Computed values

## NaPt2Se3 [P63mc], Sb substituting for Se (site 2 of 2), 1 in 12
DFT (PBEsol) results
ΔE$_{sub}$: 1.08 eV

## CsCl-type cobalt monosilicide, Co-site Ru, substituted fraction x = 1/16
MACE-MPA-0 (machine-learned potential) results
ΔE$_{sub}$: 0.11 eV